{"compound": "CdZnSSe", "space_group": "R3m", "system": "+1.12% shear strain between [1-100] and [0001]", "method": "r2SCAN", "electron effective mass [electron masses]": 0.14}
{"compound": "GaLa2O6Sc", "space_group": "C2/m", "method": "r2SCAN+rVV10", "electron effective mass [electron masses]": 0.97}
{"compound": "CdHg4MgS6", "space_group": "Cm", "system": "+1.6% axial strain along [100] at fixed cross-section", "method": "PBEsol", "electron effective mass [electron masses]": 0.05}
{"compound": "Y4S3O4", "space_group": "Amm2", "system": "at 3 GPa", "method": "SCAN", "electron effective mass [electron masses]": 0.38}
{"compound": "Ag2Ga2S5Zn", "space_group": "Cm", "method": "WC", "electron effective mass [electron masses]": 0.15}
{"compound": "dimorphite (As4S3)", "method": "rev-vdW-DF2", "electron effective mass [electron masses]": 0.81}
{"compound": "CdGeIn2O5", "space_group": "P3m1", "system": "in the CdGeGa2O5 lattice", "method": "rev-vdW-DF2", "electron effective mass [electron masses]": 0.20}
{"compound": "Ag2HfTeO6", "space_group": "Fm-3m", "method": "HSE06", "electron effective mass [electron masses]": 0.32}
{"compound": "C48H20Cl4", "space_group": "P-1", "method": "OFR2", "electron effective mass [electron masses]": 6.14}
{"compound": "Sr4PBiS", "space_group": "I4mm", "system": "at 3 GPa", "method": "PBEsol+D3(BJ)", "electron effective mass [electron masses]": 0.09}
{"compound": "C6Cl8O4", "space_group": "P-1", "method": "r2SCAN+D3(BJ)", "remark": "doubtful", "electron effective mass [electron masses]": 6.16}
{"compound": "MgMoO6Pb2", "space_group": "C2/m", "method": "PBEsol", "electron effective mass [electron masses]": 0.97}
{"compound": "Cs2LiRhF6", "space_group": "Fm-3m", "method": "PBEsol", "electron effective mass [electron masses]": 2.51}
{"compound": "BaSrPt2O6", "space_group": "P3m1", "method": "LDA", "electron effective mass [electron masses]": 2.56}
{"compound": "InSiTe3", "system": "2D form, +1.5% in-plane biaxial strain", "method": "GLLB-SC", "electron effective mass [electron masses]": 0.36}
{"compound": "Cu4S4Zr", "space_group": "I-42m", "method": "OFR2", "remark": "doubtful", "electron effective mass [electron masses]": 0.55}